Calculated properties

At the HSE06 level, ordered Si₂.₅Ge₀.₅P₄ (Cc) (remark: doubtful: it includes the strain energy of another functional's geometry) shows a mixing energy relative to Si₃P₄ and Ge₃P₄ in the P31c structure of 3.334 meV per atom.